Simulation summary

* MoAs2 (C2/m), at 5 GPa: PBEsol average DOS within approximately ±0.2 eV of the Fermi level 0.327 states/eV per atom, shear modulus (VRH average) 103.1 GPa, E_Hill 259.7 GPa, VRH Poisson's ratio 0.259, longitudinal wave velocity of the polycrystalline aggregate 6.128 km s⁻¹, transverse acoustic velocity vT in polycrystalline form 3.495 km s⁻¹
* LiAgRuH6 (P-6m2): WC average DOS within approximately ±0.2 eV of the Fermi level 0.310 states/eV per atom
* Al2Ge2Mg (P-3m1, #164): PBEsol+SOC average DOS within approximately ±0.2 eV of the Fermi level 0.178 states/eV per atom
* N2ScZr (P4/mmm, #123), uniaxial [110] strain of -0.5%: r²SCAN average DOS within approximately ±0.2 eV of the Fermi level 0.214 states/eV per atom, average electron speed at the Fermi level 8.959 10⁵ m/s, elastic strain energy 0.434 meV/atom, tension-positive uniaxial stress -2.395 GPa
* W2RuNi (I4/mmm), on the lattice of W2RuPt: r²SCAN average DOS within approximately ±0.2 eV of the Fermi level 0.487 states/eV per atom, average electron speed at the Fermi level 6.138 10⁵ m/s, largest local spin magnetic moment μ_spin 0.000 μ_B, direction-averaged Drude plasma frequency 5.940 eV, ωp (basal plane) 6.214 eV, Drude ħω_p (c-axis component) 5.350 eV
* MgScGe2 (P4/mmm): r²SCAN+D3(BJ)-ATM average DOS within approximately ±0.2 eV of the Fermi level 0.435 states/eV per atom
* ErNaO2 (I41/amd, #141): PBEsol (remark: doubtful) average DOS within approximately ±0.2 eV of the Fermi level 1.257 states/eV per atom
* Ag5Mg (R32, #155): LDA average DOS within approximately ±0.2 eV of the Fermi level 0.276 states/eV per atom
* TaSe4 (P4/mcc): HLE17 (remark: doubtful) average DOS within approximately ±0.2 eV of the Fermi level 0.276 states/eV per atom
* LiMg2Zr2 (I4/mmm, #139): OFR2 average DOS within approximately ±0.2 eV of the Fermi level 0.904 states/eV per atom
* niobium diselenide (P63/mmc, #194), in the CuSe2 lattice: r²SCAN+SOC average DOS within approximately ±0.2 eV of the Fermi level 0.922 states/eV per atom
* Ni5Ta (Cmmm, #65), biaxially strained by -0.75% in the (001) plane: PBEsol average DOS within approximately ±0.2 eV of the Fermi level 0.798 states/eV per atom, elastic strain energy 1.318 meV/atom, average of the two in-plane principal stresses (tension taken as positive) -2.397 GPa